Task: estimate the PBE+D3(BJ) result for MoW₂SnS₈ in P3m1 (-2% uniaxial strain along [11-20]).
Answer: D(E) averaged from about 0.4 eV below to about 0.4 eV above EF 0.089 states/eV per atom, E_strained − E_unstrained 4.657 meV per atom and axial stress under uniaxial loading (tensile positive) -3.938 GPa